Crystal & Symmetry & System & Functional & Remark & Result \\
\hline
WTi2O6 (10-10) & P-31m, trigonal & thickness t = 17.2 Å & DFT-HSE06 & doubtful: it includes the strain energy of another functional's geometry & surface energy 1.14 J/m² \\
HfTiSnS6 & Cm, monoclinic & - & r2SCAN+D3(BJ) & - & volume 21.8 Å³ per atom \\
Y2ZnAl & P4/mmm, tetragonal & - & DFT-HSE06 & doubtful: it includes the strain energy of another functional's geometry & energy of formation -0.46 eV per atom \\
ZrTa2Pt2Se10 & P-3m1, trigonal & neutral V_Se center (site 5 of 5), 45-atom supercell, elemental reference states & rVV10 & - & defect formation energy 1.66 eV \\